Calculated properties

Q: What does HSE06 on r2SCAN geometries give for heavily zirconium-doped GaAs (F-43m, 1.4×10²¹ dopant atoms/cm³ on 6.25% of the gallium sites) (non-SOC calculation, ordered array of neutral impurities, host at its undoped r2SCAN lattice constants) (remark: not checked against measurements)?
A: The calculated Zr d in-gap level position (majority spin, mean) relative to the valence band maximum is 1.54 eV, the calculated E_min(Zr d, majority spin, gap) − E_VBM is 1.41 eV, the calculated E_top(Zr d, majority spin, in gap) − E_VBM is 1.70 eV, the filling fraction of the majority-spin Zr d state in the bandgap is 49 % and the fraction on Zr of the majority-spin Zr d level in the gap is 67 %.